Calculated properties

SnSi5N8 (space group Pm), neutral Si monovacancy (site 4 of 5), 28-atom cell by GGA-PBEsol (remark: doubtful: the cell isn't fully relaxed) -> net spin magnetization integrated over the cell 1.999 μB, largest atomic spin magnetic moment 0.403 μB
In4SbP3 (space group P-43m), neutral In vacancy, 32-atom cell, from the pure elements by SevenNet-0 (machine-learned potential) -> formation energy 1.53 eV
D0a Cu3Al, (100) facet, 4.2 Å film by DFT-LDA -> work function φ 4.91 eV
RuP, (100) film, about 8 Å thick by GGA-PBEsol -> work function φ 5.00 eV
SiC (silicon carbide) (space group Cm), N on the C site (next to 2 C and 2 Si), 1 in 15 by GGA-PBE -> density of states N(E) averaged over approximately EF ± 0.4 eV 0.148 states/eV per atom
Cu3Sn (space group P63/mmc), (0001) facet, 8.6 Å film by WC -> density of states N(E) averaged over approximately EF ± 0.2 eV 0.273 states/eV per atom
HfNb2Zr3C3N3 (space group P31m), (10-10) facet, 4.8 Å film by GGA-PBE -> surface energy σ 2.74 J m⁻²
Cd2AsBr (space group P3m1) by PET-MAD-S 1.6 (machine-learned potential) -> formation energy -0.48 eV/atom